Calculated properties

Q: What does DFT (PBEsol) give for a neutral Ta vacancy defect (Vac_{Ta}) (site 1 of 2) in ordered TaW0.5Mo0.5C2 [Amm2] (periodic cell with 24 atoms)?
A: The average outward movement of the atoms coordinating the defect site is 0.119 Å and the maximum host-atom displacement is 0.151 Å.

Q: What does DFT (r2SCAN) give for an As atom occupying a Sn lattice site (As_{Sn}) in cubic Nb3Sn (sublattice concentration 1/8)?
A: The lattice constant a is 5.280 Å, the average bond length at the dopant site (12 nearest neighbors) is 2.877 Å and the per-atom volume change ΔV/V_0 is -1.201 %.

Q: What does DFT (PBE) give for Fe3HgC [Pm-3m]?
A: The V/N is 12.1 Å3/atom.

Task: estimate the DFT (PBEsol) result for a Sc atom occupying a Ba lattice site (Sc_{Ba}) in cotunnite-type BaH2 (sublattice concentration 1/8).
Answer: substitution energy E_sub 0.89 eV

Task: estimate the DFT (PBEsol) result for the (11-20) surface plane of SnGe2SSe2 [P3m1] (4.0 Å thick).
Answer: valence band maximum below the vacuum level 4.88 eV

Task: estimate the DFT (PBEsol) result for CdAs [Pbca].
Answer: V/N 23.2 Å3/atom

Q: What does DFT (PBE) give for BaLaFe2O6 [Fm-3m]?
A: The net magnetic moment μ is 0.64 μB per atom.

Task: estimate the PET-OMat-S (machine-learned potential) result for the (010) surface plane of NbVO5 [Cm] (7.4 Å thick).
Answer: surface energy σ 0.41 J/m^2

Task: estimate the SevenNet-0 (machine-learned potential) result for MgCd4HgSe4S2 [Cm].
Answer: V/N 28.4 Å3/atom

Task: estimate the DFT (LDA) result for the (010) surface plane of Ba2Sn [Pnma] (5.7 Å thick).
Answer: valence band maximum below the vacuum level 0.50 eV

Q: What does DFT (LDA) give for a Bi atom occupying a S lattice site (Bi_{S}) in WS2 [P6_3/mmc] (sublattice concentration 1/16) (remark: doubtful: the moment doesn't fit the electron count, so bands are partly filled on this k-mesh)?
A: The total magnetic moment per cell is 0.703 Bohr magnetons and the largest atomic spin magnetic moment is 0.150 Bohr magnetons.

Q: What does mBJ give for Y3CdAlS7 [P6_3]?
A: The theoretical E_g is 3.06 eV.